DFT results

crystal; symmetry; method; harmonic mean of the directional hole effective masses [m0]
CsAu2Br3; Cmcm, orthorhombic; LDA; 0.896